Computed values

- amorphous InGaZnO4 (cooled at 270 K/ps), Zn atom (bonded to 4 O at 1.92 to 2.15 Å), defect-free, quenched sample 7: r²SCAN with semicore states (remark: such values missed their lab check; a learned potential made the glass) quadrupole coupling C_Q of ⁶⁷Zn 30.6 MHz